{"compound": "Sr2SnI6", "space_group": "C2/m", "system": "+1.5% biaxial strain in the (001) plane", "method": "HSE06+D3(BJ)", "calculated minimum vertical band gap [eV]": 3.099, "E_strained − E_unstrained [meV per atom]": 1.631, "half-trace of the in-plane stress tensor (compression negative) [GPa]": 0.400}
{"compound": "SrYNO", "space_group": "P4/mmm", "system": "on the lattice of CaYNO", "method": "DFT-HSE06", "calculated minimum vertical band gap [eV]": 1.163}